Calculated properties

hexagonal Li$_3$Ce$_2$C$_4$O$_{12}$F (space group P6$_3$/mmc, hexagonal) / HSE / largest spin moment on one atom 0.930 μB
rock salt ErS, lanthanum at the erbium position, 1/16 substitution / HSE (remark: not the ground state) / largest spin moment on one atom 2.909 μB
triclinic CuZn$_2$WO$_6$ (space group P1, triclinic) / r²SCAN / largest spin moment on one atom 0.669 μB
trigonal Sr$_3$Ti$_2$RhO$_9$ (space group P-3m1, trigonal) / HISS / largest spin moment on one atom 0.675 μB
η-Fe$_5$Si$_3$ / HSE / largest spin moment on one atom 2.590 μB; vs expt.: ordered moment 1.55 μB (D8_8 (Mn5Si3 type), for Fe, 0 K, 6g site)
Mn2HfZr2S8 (space group C2/m) / r²SCAN / largest spin moment on one atom 4.379 μB / energy of mixing from Mn2Zr3S8 and Mn2Hf3S8 in the C2/m structure -2.194 meV/atom
monoclinic Mg$_2$VBr$_6$ (space group C2/m, monoclinic), freestanding sheet, 1L / r²SCAN / largest spin moment on one atom 2.666 μB
tetragonal CmSe$_2$ (space group P4/nmm, tetragonal) / HISS / largest spin moment on one atom 6.852 μB
beta′-LiNiPO$_4$, germanium at the phosphorus position, 1/6 substitution / r²SCAN / largest spin moment on one atom 1.796 μB
NiSiO3 (space group C2/c), (001) surface, 9.7 Å film / r²SCAN / largest spin moment on one atom 1.698 μB
cubic YFeF$_6$(110) (space group Fm-3m, cubic), film thickness 8.7 Å / HISS / largest spin moment on one atom 4.317 μB
LaNiO2 (space group P4/mmm) / HSE / largest spin moment on one atom 0.979 μB
AmCl3 (space group P63/m), (10-10) surface, 12.7 Å film / GAM / largest spin moment on one atom 6.192 μB
monoclinic MgV$_2$O$_2$F$_6$ (space group C2, monoclinic) / DFT-LDA / largest spin moment on one atom 1.010 μB
tetragonal YCu$_2$O$_4$ (space group I4$_1$/a, tetragonal) / HSE / largest spin moment on one atom 0.458 μB
monoclinic NaVF$_4$(001) (space group P2$_1$/c, monoclinic), film thickness 3.7 Å / GGA-PBEsol / largest spin moment on one atom 1.533 μB